When the gas-phase dissociative electron attachment e⁻ + TaOCl → TaCl + O⁻ is calculated with B2GP-PLYP-D3(BJ)//ωB97X-D3(BJ) (remark: not checked against measurements; a ground state's spin is unsure; lacks the spin-orbit correction; spin-contaminated), the thermodynamic threshold energy at 0 K is 7.04 eV.
We ran RPBE on N atom adsorbed on the clean Rh(111) surface (adsorbate density 1.01 nm^-2) (remark: the same calculation in r2SCAN+rVV10 missed its lab check) and found that its E_slab+ads − E_slab − E_ads,free is -5.19 eV and its adsorption energy referenced to half a gas-phase N2 molecule is -0.12 eV.
When the gas-phase dissociation BCl2(NMe2)⁺ → BCl2⁺ + NMe2 is calculated with ωB97M-V//ωB97X-D3(BJ) (remark: not checked against measurements), the dissociation energy D_0 is 3.52 eV.
We ran r²SCAN on Ag at the Σ3 (112)[1-10] symmetric tilt grain boundary in fcc Cu (substituting for Cu 3.2 Å from the boundary plane, one solute atom per 0.63 nm²) (remark: this method missed its lab check) and found that its segregation energy relative to a substitutional site in bulk Cu (negative = favorable segregation) is -0.24 eV.
When the aqueous deprotonation HSO4⁻ → SO4²⁻ + H⁺ (ligand, in any protonation state: sulfate) is calculated with r2SCAN-D4/SMD//B3LYP-D4 with 12 explicit outer waters (remark: the method's mean absolute error on like measurements is 2.0 log units), the acidity constant pK_a at 25 °C is 2.5.
When dicarbonyl(methylcyclopentadienyl)(nitrosyl)molybdenum adsorbed on a full inhibitor layer of aniline (bound by aniline + OH* → C6H6N* + H2O; 4.5 per nm²), less one molecule per cell, on amorphous Al2O3 with 7.2 OH per nm² (1.11 nm² cell) is calculated with transition-state theory on optB88-vdW//r2SCAN+rVV10 (remark: not checked against measurements; one patch of a glass that a learned potential made; the slab has a lower form; with estimated vibrations), the Arrhenius E_des for intact molecular desorption at 250 °C is 0.71 eV, the log10[k_des,mol (s⁻¹)] at 150 °C is 9.4, the log10[k_des,mol (s⁻¹)] at 250 °C is 11.0 and the log10[k_des,mol (s⁻¹)] at 350 °C is 12.1.
We ran LAK on r2SCAN geometries on an O atom (bonded to 2 In and 1 Ga; 3.51 Å from the defect) at interstitial H (charge -1; as H on metal; nearest metals Zn at 1.8 Å, In at 1.9 Å, Zn at 2.5 Å, In at 3.4 Å and Zn at 3.5 Å) in amorphous InGaZnO4 generated with a cooling rate of 3 K/ps (remark: such values missed their lab check; a learned potential made the glass; usually not the lowest form at this charge; includes a lasting rearrangement of the glass) and found that its C_Q (e²qQ/h) of ¹⁷O is 5.37 MHz.
We ran r²SCAN on B on Si's site next to interstitial F in 4H-SiC (P63mc) (in its lowest form at each charge) (remark: the pair may not be bound; its two charges lie on unlike sites or axes; not checked against measurements) and found that its (0/2−) thermodynamic transition level above the valence band edge is 1.74 eV, its pressure dependence of the (0/-2) level above E_V, d(E_T − E_V)/dP is -2 meV/GPa and its pressure coefficient of the energy separation from the (0/-2) level up to the CBM is 4 meV/GPa.
We ran optB88-vdW//rev-vdW-DF2 on the reaction AlH3(N(CH3)3)* → AlH2(N(CH3)3)* + H* on Mo(110) precovered with 5.3 Br per nm² (1.12 nm² cell) (remark: the same calculation in rev-vdW-DF2 missed its lab check on clean surfaces' barriers; the layer rearranges into a higher form than its reference, and a lower one may exist) and found that its transition-state energy referenced to the vapor-phase reactant is -2.56 eV and its transition-state energy relative to that on the clean surface, both referenced to the gas phase is 0.77 eV.
We ran GGA-PBEsol on perovskite CaTiO3 ((110) film at +2% biaxial strain, space group Pna21, pseudocubic axes a ≤ b) (remark: the same calculation in PBEsol on the r2SCAN+rVV10 structure missed its lab check) and found that its ε_∞ along a is 6.18, its ion-clamped dielectric constant along b is 6.18 and its clamped-ion dielectric constant in the c direction is 5.80.
When Rh(CO)(PF3)⁻(g) → Rh(CO)⁻(g) + PF3(g) is calculated with ωB97M-V//ωB97X-D3(BJ) (remark: not checked against measurements; unsure, as CCSD(T) disagrees), the dissociation energy D_0 is 2.59 eV.
We ran DD-PBE0 on an O vacancy in amorphous Ga-Zn oxide (Ga:Zn = 1:5) (remark: a learned potential made the glass; not checked against measurements) and found that its σ(E_m) for long-range migration from the deepest site, over samples, q = +2 is 0.15 eV.
We ran B2GP-PLYP-D3(BJ)//ωB97X-D3(BJ) on the gas-phase dissociation Co(CO)2(NO)(CNMe) → Co(CO)2(CNMe) + NO (CNMe: methyl isocyanide) (remark: not checked against measurements; spin-contaminated) and found that its bond dissociation energy D_0 is 1.94 eV.
When a 5-layer stack of BN in Ab Ca Ac Ca Ab stacking (sites lettered from the bottom, anions in capitals) is calculated with r2SCAN+rVV10, the lattice constant (fixed at the monolayer value) is 2.498 Å.
When an In atom (neighbours O at 2.07, 2.08, 2.09, 2.10 and 2.29 Å; nearest metal Ga at 3.05 Å; 6.28 Å from the defect) at an O vacancy holding one H (charge 0; as H on metal; the missing O was bonded to 1 In, 1 Ga and 2 Zn; nearest metals Zn at 1.7 Å, Zn at 1.9 Å, Ga at 2.2 Å, In at 2.4 Å and Ga at 3.5 Å) in amorphous In-Ga-Zn oxide (In:Ga:Zn = 1:4:1) is calculated with r²SCAN (remark: a learned potential made the glass; this form is never the stable one in HSE06), the N_s↑ − N_s↓ in the atom's PAW sphere is 0.003 electrons, the spin-up minus spin-down p occupancy of the atom's PAW sphere is 0.002 electrons and the atomic d spin population ρ_d within the PAW radius is 0.001 electrons.
We ran HSE06//r2SCAN+rVV10 on the removal of one surface atom as H2O(g) on hydroxylated rutile SnO2(110), with 4.7 terminal OH and 4.7 bridging OH per nm², after adsorbing 3.1 HF per nm² (1.29 nm² surface cell) (remark: not checked against measurements; an upper bound; sensitive to the slab's thickness) and found that its energy required for removal at the least strongly held site found, any ligands being taken from the surface is 0.69 eV.
We ran PBE0-D3(BJ) on r2SCAN+rVV10 geometries on one CH4 molecule in phosphosilicate glass (PSG) with P:Si = 1:8 (Si32P4O74 model) (lowest-energy solute site in one amorphous cell, centred 3.19 Å from the nearest atom of the solute-free host, minimum solute–host separation r(H–O) = 2.63 Å) (remark: not checked against measurements; the glass is a bond-switching model) and found that its E_sol (vs. free gas, < 0 if bound) is -0.35 eV.
We ran HSE06 on r2SCAN geometries on an O atom (bonded to 1 In, 1 Ga and 1 Zn at 1.82 to 2.06 Å) in amorphous In-Ga-Zn oxide (In:Ga:Zn = 1:1:2) (defect-free, quenched sample 4) (remark: such values missed their lab check; a learned potential made the glass) and found that its C_Q (e²qQ/h) of ¹⁷O is 4.95 MHz.
When the deprotonation of [WO2F2(H2O)2] to [WO2F2(OH)(H2O)]⁻ and H⁺ in aqueous solution is calculated with ωB97M-V/SMD//B3LYP-D4 with 12 explicit outer waters plus a DLPNO-CCSD(T) correction found without them (remark: the same calculation in ωB97M-V/SMD missed its lab check; the method's mean absolute error on like measurements is 1.9 log units), the acidity constant pK_a at 25 °C is 3.5.
When the gas-phase reaction Hf(CH3O)3Cp + cyclo[OSiH2OSiH2] → Hf(OSiH2OSiH2(cyclo[CHCHCHCHCH]))(CH3O)3 (second reactant: a molecular model of a siloxane ring of two Si; surface modeled: silica) is calculated with PW6B95-D3(BJ)//ωB97X-D3(BJ) (remark: not checked against measurements), the H(products) − H(reactants) at 298 K is -71.9 kJ/mol.
We ran r2SCAN-D4//ωB97X-D3(BJ) on the gas-phase dissociative ionization e⁻ + Si(nPr)(OMe)2 → Si(OMe)2⁺ + nPr + 2 e⁻ (remark: not checked against measurements) and found that its thermodynamic threshold energy at 0 K is 9.90 eV.
We ran PBEsol ΔSCF on r2SCAN+rVV10 geometries on a surface Si atom (bonded to 4 Ni and Si, and to O of the adsorbate; level with the adsorbate-free surface's top heavy atom) beside intact adsorbed MoOCl4 on clean NiSi(010) slab (Miller indices referred to the Pnma cell with b shortest) (0.89 nm⁻² coverage) (remark: its lab check passed, but had no case like this; the thin slab distorts; the surface is metastable, as it has a lower form; at best metastable, as a reacted form is lower) and found that its Fermi-referenced Si 2p3/2 XPS binding energy calibrated to a single measured peak is 99.94 eV and its Si 2p3/2 binding energy shift relative to the substrate peak is 0.18 eV.
We ran r²SCAN on β-Ga2O3 (C2/m) with F on 1.11% of the O sites (6.3×10²⁰ cm⁻³) (periodic array of neutral dopants, site beside 3 Ga (1 of them tetrahedral), at the undoped r2SCAN lattice, site symmetry m) (remark: not checked against measurements; another form is close in energy, and other methods may prefer it) and found that its lattice strain along a if the cell were freed is 0.132 %, its lattice strain along b if the cell were freed is 0.180 %, its lattice strain normal to a and b if the cell were freed is 0.184 %, its ratio of linear lattice strain to dopant concentration, ε/N is 2.61 Å³ and its calculated bandgap shift caused solely by the dopants' lattice strain is -0.040 eV.
When Fe (Im-3m) (under uniaxial tension along [111], all other stress components relaxed) is calculated with GGA-PBEsol (remark: past the first instability in PBEsol), the spacing of the Fe-Fe neighbours stretched most by the load at 25% strain in tension is 3.018 Å, the spacing of the Fe-Fe neighbours stretched most by the load at 27.5% strain in tension is 3.078 Å, the spacing of the Fe-Fe neighbours stretched most by the load at 30% strain in tension is 3.139 Å, the spacing of the Fe-Fe neighbours stretched most by the load at 32.5% strain in tension is 3.199 Å and the spacing of the Fe-Fe neighbours stretched most by the load at 35% strain in tension is 3.260 Å.
When the Al adatom on Al/Nb-terminated D022 Al3Nb(112) (ideal cut) is calculated with r2SCAN + transition-state theory with r2SCAN vibrations (remark: this method missed its lab check on pure metals' adatoms; uses lower magnetic states in which it wasn't relaxed), the base-10 logarithm of the defect diffusion coefficient (cm²/s) across [11-1] at 300 °C is -5.6, the lg(δD) for surface mass transport, δD in cm³/s, T = 100 °C, across [11-1], stoichiometric crystal is -25.6, the lg(δD) for surface mass transport, δD in cm³/s, T = 300 °C, across [11-1], stoichiometric crystal is -20.1 and the lg(δD) for surface mass transport, δD in cm³/s, T = 400 °C, across [11-1], stoichiometric crystal is -18.5.
When CH3CH2CH2CH3* → CH3CH2CH2CH2* + H* on Al/Sc-terminated Al3Sc(111) is calculated with harmonic transition-state theory on RPBE//rev-vdW-DF2, the log10 of the site-normalized backward rate constant in s⁻¹ at unit coverages, 300 °C is 3.2 and the common logarithm of the reaction probability per molecule striking the surface from the gas at 300 °C is -17.8.
We ran GGA-PBEsol on the band of the Si-H stretch of SiH bonded to Ge and two Si (one mode per cell) at the reacting site before the step Si2H6(g) → Si2H5* + H* (at two bonded surface atoms (bare Ge and bare Ge)) on otherwise hydrogen-covered silicon (110) face (cell area 1.3 nm²) and found that its mean bond distance of the stretching bonds is 1.513 Å.
We ran vdW-DF2 on MeSH adsorbed on bare TiN(100) (molecularly adsorbed at 0.86 per nm²) and found that its length of the shortest adsorbate-to-surface S-Ti bond is 2.78 Å.
We ran r2SCAN+rVV10 on the reaction Ti-O + H2O → Ti-OH + H-O of one molecule with one Ti-O bond in SrTiO3 glass (local geometry of one site picked for a low-energy final state: 1.96 Å bond from the attacked Ti (5 O ligands) to the leaving O (bound to 2 Ti and 1 Sr, angles to the bond 103° and 121°)) (remark: this method missed its lab check on reaction energies; a learned potential made the glass; other bonds change too; the search is unsure in glasses with a metal; the attacked bond doesn't fully break) and found that its Gibbs free energy of reaction at 25 °C with each gas at 1 bar is -0.83 eV, its Gibbs free energy of reaction at 400 °C with each gas at 1 bar is -0.18 eV and its Gibbs free energy of reaction at 900 °C with each gas at 1 bar is 0.65 eV.
We ran CCSD(T)//PBE0-D3(BJ) on the gas-phase reaction InMe2(NEtMe) → InMe2(NHMe) + C2H4 (remark: not checked against measurements) and found that its molar enthalpy of reaction, Δ_rH_m, at 298 K is 76.9 kJ/mol.
When HF/H3PO4-induced Si–O scission in SiF3-OSiH3 (a cluster mimicking SiO2) in aqueous medium (reactants plus 3 explicit H2O, preformed etchant complex conc. 1 M, associative mechanism) is calculated with ωB97M-V/SMD//B3LYP-D4 (remark: this method missed its lab check; in ωB97M-V/SMD it lies below a neighboring minimum, so is no barrier from that side), the Gibbs energy ΔG of transition state 3 (involving 2 hydrogen transfers) at 25 °C referenced to the reactants at infinite separation is 8.1 kJ/mol.
When an S atom (bonded to 3 O and C) of intact adsorbed MeSO3H on hydroxylated monoclinic HfO2(-111), with 2.3 terminal OH and 2.3 bridging OH per nm² (coverage 0.76 per nm²) is calculated with HSE06 ΔSCF on r2SCAN+rVV10 geometries (remark: its lab check passed, but had no case like this; at best metastable, as a reacted form is lower), the S 2p3/2 core-level binding energy (CLBE, from the surface's pre-adsorption vacuum level, aligned to one measured peak) is 175.38 eV.